gas-phase protolysis Pt(CH3O)(CH3)(cod) + CH3OH → Pt(CH3O)2(cod) + CH4, cod: 1,5-cyclooctadiene
functional: PW6B95-D3(BJ)//ωB97X-D3(BJ)
remark: the same calculation in ωB97M-V missed its lab check on activation energies
H(TS) − H(separated reactants) at 298 K on the singlet (S = 0) surface: 159.1 kJ/mol

bimolecular gas-phase abstraction step NH2 + In(CH3)3 → NH3 + In(CH2)(CH3)2
functional: PW6B95-D3(BJ)//ωB97X-D3(BJ)
remark: the same calculation in ωB97M-V missed its lab check on activation energies
activation enthalpy at 298 K relative to the separated reactants on the doublet surface: 16.5 kJ/mol

exchange reaction ZrHCl3(g) + SiH4(g) → ZrH2Cl2(g) + SiH3Cl(g)
functional: ωB97M-V//ωB97X-D3(BJ)
remark: not checked against measurements; the saddle lies below the separated products
H(TS) − H(separated reactants) at 298 K on the singlet (S = 0) surface: 97.1 kJ/mol

gas-phase protolysis PtH2(MeCp)(CH3) + H2 → PtH3(MeCp) + CH4
functional: PBE0-D3(BJ)//ωB97X-D3(BJ)
remark: the same calculation in ωB97M-V missed its lab check on activation energies; part of the path wasn't followed, so the barrier may be higher
H(TS) − H(separated reactants) at 298 K on the singlet (S = 0) surface: 168.6 kJ/mol

the gas-phase abstraction Rh(Me-amd)(CO)2 + Cl → Rh(CH3NC(CH3)NCH2)(CO)2 + HCl, Me-amd: N,N'-dimethylacetamidinate
functional: r2SCAN-D4//ωB97X-D3(BJ)
remark: the same calculation in ωB97M-V missed its lab check on activation energies; the saddle lies below the separated products
activation enthalpy at 298 K relative to the separated reactants on the doublet surface: -101.9 kJ/mol

the gas-phase protolysis Ir(acac)(CO)2 + CH3SH → Ir(CH3S)(CO)2 + Hacac, Hacac: acetylacetone (enol), acac: acetylacetonate
functional: r2SCAN-D4//ωB97X-D3(BJ)
remark: the same calculation in ωB97M-V missed its lab check on activation energies; the saddle lies below the separated products; part of the path wasn't followed, so the barrier may be higher
H(TS) − H(separated reactants) at 298 K on the singlet (S = 0) surface: 14.3 kJ/mol

protonolysis reaction MoO2BrI(g) + HI(g) → MoO2I2(g) + HBr(g)
functional: PW6B95-D3(BJ)//ωB97X-D3(BJ)
remark: the same calculation in ωB97M-V missed its lab check on activation energies
H(TS) − H(separated reactants) at 298 K on the singlet (S = 0) surface: 49.6 kJ/mol

exchange reaction Al(CH3)2Cl(g) + BCl3(g) → Al(CH3)Cl2(g) + BCl2CH3(g)
functional: r2SCAN-D4//ωB97X-D3(BJ)
remark: not checked against measurements
H(TS) − H(separated reactants) at 298 K on the singlet (S = 0) surface: 4.4 kJ/mol

gas-phase abstraction Co(EtCp)2 + H → Co(cyclo[C(CH2CH2)CHCHCHCH])(EtCp) + H2
functional: PW6B95-D3(BJ)//ωB97X-D3(BJ)
remark: the same calculation in ωB97M-V missed its lab check on activation energies
ΔH‡ (298 K, triplet path, vs. separated reactants): 31.2 kJ/mol

MoI4 + H2 → MoH2I4 (gas phase, oxidative addition)
functional: CCSD(T)//ωB97X-D3(BJ)
remark: the same calculation in ωB97M-V missed its lab check on activation energies; the saddle lies below the product; its basis overbinds saddles with such heavy atoms, so the barrier is probably too low
H(TS) − H(separated reactants) at 298 K on the singlet (S = 0) surface: 87.8 kJ/mol

exchange reaction WH2(CH3)4(g) + SiH4(g) → WH3(CH3)3(g) + SiH3CH3(g)
functional: CCSD(T)//ωB97X-D3(BJ)
remark: not checked against measurements; part of the path wasn't followed, so the barrier may be higher; its basis overbinds saddles with such heavy atoms, so the barrier is probably too low
H(TS) − H(separated reactants) at 298 K on the singlet (S = 0) surface: 37.5 kJ/mol

protonolysis reaction Ga(CH3)2(NH2)(g) + NH3(g) → Ga(CH3)(NH2)2(g) + CH4(g)
functional: r2SCAN-D4//ωB97X-D3(BJ)
remark: the same calculation in ωB97M-V missed its lab check on activation energies
H(TS) − H(separated reactants) at 298 K on the singlet (S = 0) surface: 73.4 kJ/mol